Simulation summary

Compound & Case & Method & Remark & ²⁵Mg Fermi contact term a_iso [MHz] & Axial component b of the ²⁵Mg hyperfine tensor (A_∥ = A_iso + 2b) [MHz] \\
\hline
magnesium monoxide & complex formed by a Ga atom occupying a Mg lattice site and a Ti atom occupying a Mg lattice site, charge -1, spin 1, about C2v symmetry, nucleus: Mg with 6 O at 2.10 to 2.15 Å, 2.87 Å from the atom with the most spin, mean of 4 alike & r2SCAN on HSE06 geometries & the isotropic part lacks core polarization & 0.39 & -0.25 \\